First-principles data

compound & space group & method & formation energy [eV per atom] \\
\hline
Mg2Cu2Ga3 intermetallic & C2/m, No. 12 & SevenNet-l3i5 (machine-learned potential) & -0.18 \\
calcium palladium oxide CaPdO3 & P63/mmc, No. 194 & r2SCAN & -1.45 \\